Calculated properties

zinc-blende ZnSe (F-43m), Ge on Zn's site, charge +2
functional: r2SCAN meta-GGA
mean QTAIM charge q(Se) of 4 atoms 2.4 Å from the centre of the defect: -0.68 e
mean QTAIM charge q(Zn) of 11 atoms 4.1 Å from the centre of the defect: 0.81 e

cubic iridium (Ir) (Fm-3m), cleavage along a (111) plane doped with Se at Ir sites, 3.91 Se per nm² or 1 per 4 primitive cells of the plane, neutral cell, cut between atomic planes 2.22 Å apart, with Se on the relaxed surface after cleaving
functional: r2SCAN meta-GGA
Bader charge on Se: -0.09 e
minimum Se-Ir distance: 2.357 Å
vertical position of Se with respect to the outermost host atom (positive outward): 1.34 Å